Computed values

TiSi₂-on-C54-TiSi₂(131) thermal ALD (axes a < b < c, Si/Ti-terminated surface) with Ti(CH₃CH(CH₃)O)4 and SiH₄ dosed in that order, doses: 10 Pa for 2 s then 100 Pa for 10 s, with 5 s purges by a mean-field microkinetic model on RPBE//rev-vdW-DF2 (worse than guessing on published processes) (remark: this model missed its lab check; growth from the precursor alone may be false; the model has no sink for the precursor's carbon, so any that stays limits growth; saturation is unsure, as dense layers rebuild the surface; no growth of TiSi2, with solid SiC favoured; that may be false, as this functional puts deposition too far uphill; the precursor alone deposits more if its residues can form a compound) => net Si GPC at 300 °C 0.00 atoms/nm², net Ti GPC at 300 °C 0.00 atoms/nm², net Si GPC at 400 °C 0.00 atoms/nm², net Ti GPC at 400 °C 0.00 atoms/nm²
thermal ALD of TaSi2 on Si-terminated TaSi2(10-12) from TaH3Cp2, then SiH2Cl2, doses: 10 Pa for 2 s then 100 Pa for 10 s, with 5 s purges by a mean-field microkinetic model on rev-vdW-DF2 (worse than guessing on published processes) (remark: this model missed its lab check; the model has no sink for the precursor's carbon, so any that stays limits growth; some by-products' volatility is assumed; saturation is unsure, as dense layers rebuild the surface; no growth of TaSi2, with solid C favoured; that may be false, as this functional puts deposition too far uphill) => net Si GPC at 100 °C 0.00 atoms/nm², net Ta GPC at 100 °C 0.00 atoms/nm², net Si GPC at 200 °C 0.00 atoms/nm², net Ta GPC at 200 °C 0.00 atoms/nm²
Ti(CH₃CH(CH₃)O)4/SiHCl₃/H₂ thermal ALD of Ti₅Si₃ on Si/Ti-terminated Ti₅Si₃(0001), doses: 10 Pa for 2 s then 100 Pa for 10 s then 100 Pa for 10 s, with 5 s purges by a mean-field microkinetic model on optB88-vdW//rev-vdW-DF2 (worse than guessing on published processes) (remark: this model missed its lab check; the model has no sink for the precursor's carbon, so any that stays limits growth; some by-products' volatility is assumed; etching, with solid TiCl3 favoured; that may be false, as this functional puts deposition too far uphill) => net Si GPC at 200 °C -0.12 atoms/nm², net Ti GPC at 200 °C -0.20 atoms/nm²